With HSE06 ΔSCF on r2SCAN+rVV10 geometries, we obtain for a C atom (bonded to H, 2 C and Hf; one of 8 alike) of intact adsorbed Hf(MeCp)2Me(OMe) on dried amorphous SiO2, with strained, exposed Si and 1.4 free OH per nm² (coverage 0.69 per nm²) (remark: not checked against measurements; one small patch, and a learned potential made the glass; the surface is metastable, as it has a lower form) a core-level C 1s binding-energy shift (relative to C bonded to H, 2 C and Hf in gaseous Hf(MeCp)2Me(OMe), 1.41, 1.42 and 2.53 Å from its heavy neighbours) of -0.08 eV.